Computed values

TiPtAl (No. 194) by PBEsol+DMFT → largest persistent d-electron local moment in the paramagnet 0.240 Bohr magnetons, maximum equal-time d-shell moment 1.624 Bohr magnetons, effective mass enhancement 1.208